Computed values

r2SCAN meta-GGA run on AlN, (Si_Al + Y_Al) complex, charge +1 (remark: such values missed their lab check) finished: initial-state ΔBE(N 1s) vs. defect-free crystal (single atom at r = 3.3 Å from defect center) = 0.91 eV, initial-state ΔBE(N 1s) vs. defect-free crystal (single atom at r = 3.6 Å from defect center) = -0.14 eV
r2SCAN meta-GGA run on beta-Si₃N₄ (space group P6₃/m, no. 176), (Hf_Si + Oᵢ) complex, charge 0 (remark: such values missed their lab check) finished: initial-state ΔBE(N 1s) vs. defect-free crystal (single atom at r = 1.5 Å from defect center) = 2.07 eV, initial-state N 1s core-level binding-energy shift relative to the perfect crystal, averaged over 2 atoms 2.2 Å from the defect center = -0.91 eV, initial-state Si 2p core-level binding-energy shift relative to the perfect crystal, averaged over 2 atoms 2.8 Å from the defect center = 0.19 eV, initial-state ΔBE(N 1s) vs. defect-free crystal (single atom at r = 2.8 Å from defect center) = 0.34 eV, initial-state ΔBE(N 1s) vs. defect-free crystal (single atom at r = 2.9 Å from defect center) = -0.64 eV, initial-state Si 2p core-level binding-energy shift relative to the perfect crystal, averaged over 2 atoms 3.0 Å from the defect center = -0.15 eV